Computed values

orthorhombic TiZr<sub>2</sub>HfO<sub>8</sub> (C222), (010) plane strained biaxially by -3% | DFT (LDA) | energy relative to the unstrained cell: 20.54 meV/atom | mean in-plane stress, positive in tension: -8.330 GPa
trigonal Sn<sub>3</sub>TiSSe<sub>7</sub> (P3m1), under biaxial strain of +1.5% in the (0001) plane, other dimensions fixed | PET-MAD-S 1.6+D3(BJ) (machine-learned potential) | energy relative to the unstrained cell: 5.011 meV/atom | mean in-plane stress, positive in tension: 2.084 GPa
orthorhombic W<sub>5</sub>Ti<sub>2</sub> (Fmmm), (001) plane strained biaxially by -2.25% | EAM (force field) | energy relative to the unstrained cell: 25.40 meV/atom | mean in-plane stress, positive in tension: -11.55 GPa
tetragonal Ni<sub>2</sub>La<sub>3</sub>S<sub>6</sub> (I4/mmm), (001) plane strained biaxially by -1.2% | PET-OMat-S (machine-learned potential) | energy relative to the unstrained cell: 3.139 meV/atom | mean in-plane stress, positive in tension: -1.956 GPa